Relaxed structures from a DFT study of a free-standing 0.97 nm thick (010) film of HfSi2 (Cmcm); 6 atomic layers, both faces Si-terminated and cut 2.10 Å above the next Hf layer

They can include metastable forms, forms that only their symmetry keeps from distorting, and reference structures, such as a clean host or a free molecule. Many lattices were held, and may come from another functional.

A film (2 Hf and 6 Si atoms), relaxed in PBEsol:
8
Lattice="3.6376 0 0 0 3.6583 0 0 0 22.3" pbc="T T F"
Si 2.728 0 7.542
Si 0.909 1.829 7.512
Hf 0.909 0 9.684
Si 2.728 1.829 10.327
Si 0.909 1.829 11.973
Hf 2.728 0 12.616
Si 0.909 0 14.758
Si 2.728 1.829 14.788

A film (2 Hf and 6 Si atoms), relaxed in r2SCAN:
8
Lattice="3.6376 0 0 0 3.6583 0 0 0 22.3" pbc="T T F"
Si 2.728 0 7.478
Si 0.909 1.829 7.455
Hf 0.909 0 9.656
Si 2.728 1.829 10.348
Si 0.909 1.829 11.952
Hf 2.728 0 12.644
Si 0.909 0 14.822
Si 2.728 1.829 14.845
